When monoclinic Na2InCO7P [#11] is calculated with r²SCAN + SOC, the SOC-induced valence-band spin splitting is 0.00 meV, the valence-band spin-splitting coefficient α is 0.00 eV Å, the CB spin splitting is 0.00 meV and the SOC-induced spin-splitting parameter α (conduction band) is 0.00 eV Å.
We ran r²SCAN + SOC on C22H28N4O6 [P-1] and found that its SOC-induced valence-band spin splitting is 0.00 meV, its valence-band spin-splitting coefficient α is 0.00 eV Å, its CB spin splitting is 0.00 meV and its SOC-induced spin-splitting parameter α (conduction band) is 0.00 eV Å.
When rhombohedral AuNaF6 [#148] is calculated with r²SCAN + SOC, the SOC-induced valence-band spin splitting is 0.00 meV, the valence-band spin-splitting coefficient α is 0.00 eV Å, the CB spin splitting is 0.00 meV and the SOC-induced spin-splitting parameter α (conduction band) is 0.00 eV Å.
We ran r²SCAN + SOC on C2H8B2F6LiNO [Cmcm] and found that its SOC-induced valence-band spin splitting is 0.00 meV, its valence-band spin-splitting coefficient α is 0.00 eV Å, its CB spin splitting is 0.00 meV and its SOC-induced spin-splitting parameter α (conduction band) is 0.00 eV Å.
We ran r²SCAN + SOC on orthorhombic CuLuPbS3 [#63] and found that its SOC-induced valence-band spin splitting is 0.00 meV, its valence-band spin-splitting coefficient α is 0.00 eV Å, its CB spin splitting is 0.00 meV and its SOC-induced spin-splitting parameter α (conduction band) is 0.00 eV Å.
When α-K2CO3 is calculated with r²SCAN + SOC, the SOC-induced valence-band spin splitting is 0.00 meV, the valence-band spin-splitting coefficient α is 0.00 eV Å, the CB spin splitting is 0.00 meV and the SOC-induced spin-splitting parameter α (conduction band) is 0.00 eV Å.
We ran r²SCAN + SOC on monoclinic Tl2(C2H2O4)(C2O4) [#14] and found that its SOC-induced valence-band spin splitting is 0.00 meV, its valence-band spin-splitting coefficient α is 0.00 eV Å, its CB spin splitting is 0.00 meV and its SOC-induced spin-splitting parameter α (conduction band) is 0.00 eV Å.
When monoclinic SnSrSiS4 [#11] is calculated with r²SCAN + SOC, the SOC-induced valence-band spin splitting is 0.00 meV, the valence-band spin-splitting coefficient α is 0.00 eV Å, the CB spin splitting is 0.00 meV and the SOC-induced spin-splitting parameter α (conduction band) is 0.00 eV Å.